{"formula": "first TS of Si-N bond scission by the H2PO4⁻ ion in aqueous solution (SiF3-NHSiH3 cluster model of silicon nitride)", "case": "3 further explicit waters, etchant at 1 mol/L, associative path; at this point: Si-O forms", "xc": "ωB97M-V/SMD//B3LYP-D4", "Si–N(leaving group) Wiberg bond index": 0.86, "IAO partial charge of the central Si [e]": 2.07, "q_IAO(leaving N) [e]": -1.22, "Wiberg bond index of the forming Si–O bond": 0.04}
{"formula": "fourth transition state in the aqueous cleavage of the Si-N bond of SiF3-N(SiH3)2 (a cluster model of silicon nitride) by HO2⁻ (keeping its O-O bond)", "case": "3 further explicit waters, etchant at 1 mol/L, associative path; at this point: Si-N breaks", "xc": "ωB97M-V/SMD//B3LYP-D4", "Si–N(leaving group) Wiberg bond index": 0.16, "IAO partial charge of the central Si [e]": 1.95, "q_IAO(leaving N) [e]": -1.13}
{"formula": "first intermediate in the aqueous cleavage of the Si-N bond of Si(NHSiH3)(NH2)2-NHSiH3 (a cluster model of silicon nitride) by F⁻", "case": "3 further explicit waters, etchant at 1 mol/L, associative path; at this point: adduct", "xc": "ωB97M-V/SMD//B3LYP-D4", "Si–N(leaving group) Wiberg bond index": 0.72, "IAO partial charge of the central Si [e]": 1.73, "q_IAO(leaving N) [e]": -1.18, "new-bond Si–F Wiberg index": 0.37}
{"formula": "the third transition state in the aqueous cleavage of the Si-N bond of Si(NH2)2F-NHSiH3 (a cluster model of silicon nitride) by acid hydrolysis with H3O⁺", "case": "6 further explicit waters, etchant at 1 mol/L, associative path; at this point: 2 H transfers", "xc": "ωB97M-V/SMD//B3LYP-D4", "Si–N(leaving group) Wiberg bond index": 0.80, "IAO partial charge of the central Si [e]": 1.82, "q_IAO(leaving N) [e]": -1.18}
{"formula": "third transition state in the aqueous cleavage of the Si-N bond of Si(SiH3)(NH2)2-NHSiH3 (a cluster model of silicon-rich nitride) by acid hydrolysis with H3O⁺", "case": "3 further explicit waters, etchant at 1 mol/L, associative path; at this point: H transfer", "xc": "ωB97M-V/SMD//B3LYP-D4", "Si–N(leaving group) Wiberg bond index": 0.65, "IAO partial charge of the central Si [e]": 1.36, "q_IAO(leaving N) [e]": -1.06}
{"formula": "sixth transition state in the aqueous cleavage of the Si-N bond of Si(NH2)F2-NHSiH3 (a cluster model of silicon nitride) by water (helped by H3PO4)", "case": "3 further explicit waters, etchant at 1 mol/L, associative path; at this point: Si-O forms", "xc": "ωB97M-V/SMD//B3LYP-D4", "Si–N(leaving group) Wiberg bond index": 0.51, "IAO partial charge of the central Si [e]": 1.93, "q_IAO(leaving N) [e]": -0.94, "Wiberg bond index of the forming Si–O bond": 0.08}
{"formula": "the second transition state in the aqueous cleavage of the Si-N bond of Si(NH2)3-NHSiH3 (a cluster model of silicon nitride) by water", "case": "3 further explicit waters, in pure water, associative path; at this point: H transfer", "xc": "ωB97M-V/SMD//B3LYP-D4", "Si–N(leaving group) Wiberg bond index": 0.49, "IAO partial charge of the central Si [e]": 1.71, "q_IAO(leaving N) [e]": -1.02}
{"formula": "the third transition state in the aqueous cleavage of the Si-N bond of Si(NH2)2F-NHSiH3 (a cluster model of silicon nitride) by HF", "case": "4 further explicit waters, etchant at 1 mol/L, associative path; at this point: 2 H transfers", "xc": "ωB97M-V/SMD//B3LYP-D4", "Si–N(leaving group) Wiberg bond index": 0.61, "IAO partial charge of the central Si [e]": 1.83, "q_IAO(leaving N) [e]": -1.17}
{"formula": "fourth intermediate in the aqueous cleavage of the Si-N bond of Si(NH2)2F-NHSiH3 (a cluster model of silicon nitride) by HF2⁻", "case": "2 further explicit waters, etchant at 1 mol/L, associative path; at this point: adduct", "xc": "ωB97M-V/SMD//B3LYP-D4", "Si–N(leaving group) Wiberg bond index": 0.44, "IAO partial charge of the central Si [e]": 1.87, "q_IAO(leaving N) [e]": -0.96}
{"formula": "first intermediate formed when water, aided by H3PO4, cleaves the Si-N bond of the silicon nitride model cluster Si(NH2)3-N(SiH3)2 in aqueous solution", "case": "3 further explicit waters, etchant at 1 mol/L, associative path; at this point: adduct", "xc": "ωB97M-V/SMD//B3LYP-D4", "Si–N(leaving group) Wiberg bond index": 0.67, "IAO partial charge of the central Si [e]": 1.71, "q_IAO(leaving N) [e]": -1.34, "new-bond Si–O Wiberg index": 0.42}
{"formula": "sixth transition state in the aqueous cleavage of the Si-N bond of Si(NH2)2F-NHSiH3 (a cluster model of silicon nitride) by NH2OH (by its O)", "case": "3 further explicit waters, etchant at 1 mol/L, associative path; at this point: H transfer", "xc": "ωB97M-V/SMD//B3LYP-D4", "Si–N(leaving group) Wiberg bond index": 0.51, "IAO partial charge of the central Si [e]": 1.79, "q_IAO(leaving N) [e]": -1.04}
{"formula": "first intermediate in the aqueous cleavage of the Si-N bond of SiF2-NH in the ring SiF2NH(SiH2NH)2 (a cluster model of silicon nitride) by HF with H3O⁺", "case": "3 further explicit waters, etchant at 1 mol/L, its parts already together, associative path; at this point: adduct", "xc": "ωB97M-V/SMD//B3LYP-D4", "Si–N(leaving group) Wiberg bond index": 0.69, "IAO partial charge of the central Si [e]": 1.92, "q_IAO(leaving N) [e]": -1.17}
{"formula": "the fourth intermediate in the aqueous cleavage of the Si-N bond of Si(NH2)2F-NH2 (a cluster model of silicon nitride) by acid hydrolysis with H3O⁺", "case": "3 further explicit waters, etchant at 1 mol/L, associative path; at this point: adduct", "xc": "ωB97M-V/SMD//B3LYP-D4", "Si–N(leaving group) Wiberg bond index": 0.47, "IAO partial charge of the central Si [e]": 1.85, "q_IAO(leaving N) [e]": -0.77, "new-bond Si–O Wiberg index": 0.77}
{"formula": "the second transition state in the aqueous cleavage of the Si-N bond of Si(OSiH3)2(OH)-NHSiH3 (a cluster model of silicon oxynitride) by acid hydrolysis with H3O⁺", "case": "3 further explicit waters, etchant at 1 mol/L, associative path; at this point: Si-N breaks and H transfer", "xc": "ωB97M-V/SMD//B3LYP-D4", "Si–N(leaving group) Wiberg bond index": 0.18, "IAO partial charge of the central Si [e]": 1.92, "q_IAO(leaving N) [e]": -0.98}
{"formula": "third transition state in the aqueous cleavage of the Si-N bond of Si(NHSiH3)2F-NHSiH3 (a cluster model of silicon nitride) by water", "case": "3 further explicit waters, in pure water, associative path; at this point: Si-N breaks", "xc": "ωB97M-V/SMD//B3LYP-D4", "Si–N(leaving group) Wiberg bond index": 0.19, "IAO partial charge of the central Si [e]": 1.83, "q_IAO(leaving N) [e]": -0.98}
{"formula": "second transition state in the aqueous cleavage of the Si-N bond of Si(NH2)2-NH in the ring Si(NH2)2NH(SiH2NH) (a cluster model of silicon nitride) by HF", "case": "3 further explicit waters, etchant at 1 mol/L, associative path; at this point: H transfer", "xc": "ωB97M-V/SMD//B3LYP-D4", "Si–N(leaving group) Wiberg bond index": 0.48, "IAO partial charge of the central Si [e]": 1.78, "q_IAO(leaving N) [e]": -1.08}
{"formula": "second TS of Si-N bond scission by the OH⁻ ion in aqueous solution (Si(OH)3-NHSiF3 cluster model of silicon nitride)", "case": "3 further explicit waters, etchant at 1 mol/L, associative path; at this point: H transfer", "xc": "ωB97M-V/SMD//B3LYP-D4", "Si–N(leaving group) Wiberg bond index": 0.37, "IAO partial charge of the central Si [e]": 1.86, "q_IAO(leaving N) [e]": -1.04}
{"formula": "fifth transition state in the aqueous cleavage of the Si-N bond of SiF3-NHSiH3 (a cluster model of silicon nitride) by NH2OH (by its O)", "case": "3 further explicit waters, etchant at 1 mol/L, associative path; at this point: H transfer", "xc": "ωB97M-V/SMD//B3LYP-D4", "Si–N(leaving group) Wiberg bond index": 0.42, "IAO partial charge of the central Si [e]": 1.93, "q_IAO(leaving N) [e]": -0.94}
{"formula": "fourth intermediate in the aqueous cleavage of the Si-N bond of Si(NHSiH3)2F-NHSiH3 (a cluster model of silicon nitride) by water (helped by NH4⁺)", "case": "3 further explicit waters, etchant at 1 mol/L, associative path; at this point: adduct", "xc": "ωB97M-V/SMD//B3LYP-D4", "Si–N(leaving group) Wiberg bond index": 0.76, "IAO partial charge of the central Si [e]": 1.79, "q_IAO(leaving N) [e]": -1.18, "new-bond Si–O Wiberg index": 0.65}
{"formula": "first transition state in the aqueous cleavage of the Si-N bond of Si(OH)2-NH in the ring Si(OH)2NH(SiH2NH) (a cluster model of silicon nitride) by HF2⁻", "case": "3 further explicit waters, etchant at 1 mol/L, associative path; at this point: Si-F forms", "xc": "ωB97M-V/SMD//B3LYP-D4", "Si–N(leaving group) Wiberg bond index": 0.56, "IAO partial charge of the central Si [e]": 1.86, "q_IAO(leaving N) [e]": -0.99, "Wiberg bond index of the forming Si–F bond": 0.12}
{"formula": "fourth transition state in the aqueous cleavage of the Si-N bond of Si(OH)2F-NHSiH3 (a cluster model of silicon nitride) by OH⁻", "case": "3 further explicit waters, etchant at 1 mol/L, associative path; at this point: Si-N breaks", "xc": "ωB97M-V/SMD//B3LYP-D4", "Si–N(leaving group) Wiberg bond index": 0.22, "IAO partial charge of the central Si [e]": 1.88, "q_IAO(leaving N) [e]": -0.97}
{"formula": "the first transition state in the aqueous cleavage of the Si-N bond of Si(NH2)2F-NHSiH3 (a cluster model of silicon nitride) by NH3", "case": "3 further explicit waters, etchant at 1 mol/L, associative path; at this point: Si-O forms and H transfer", "xc": "ωB97M-V/SMD//B3LYP-D4", "remark": "the vibrations don't confirm a saddle", "Si–N(leaving group) Wiberg bond index": 0.78, "IAO partial charge of the central Si [e]": 1.85, "q_IAO(leaving N) [e]": -1.20, "Wiberg bond index of the forming Si–O bond": 0.09}
{"formula": "first transition state in the aqueous cleavage of the Si-N bond of Si(OSiH3)2(OH)-NHSiH3 (a cluster model of silicon oxynitride) by water", "case": "3 further explicit waters, in pure water, associative path; at this point: Si-O forms", "xc": "ωB97M-V/SMD//B3LYP-D4", "Si–N(leaving group) Wiberg bond index": 0.75, "IAO partial charge of the central Si [e]": 1.84, "q_IAO(leaving N) [e]": -1.17, "Wiberg bond index of the forming Si–O bond": 0.23}
{"formula": "second intermediate in the aqueous cleavage of the Si-N bond of Si(NH2)3-N(SiH3)2 (a cluster model of silicon nitride) by F⁻ with NH4⁺", "case": "3 further explicit waters, etchant at 1 mol/L, its parts already together, associative path; at this point: adduct", "xc": "ωB97M-V/SMD//B3LYP-D4", "Si–N(leaving group) Wiberg bond index": 0.66, "IAO partial charge of the central Si [e]": 1.73, "q_IAO(leaving N) [e]": -1.34, "new-bond Si–O Wiberg index": 0.77}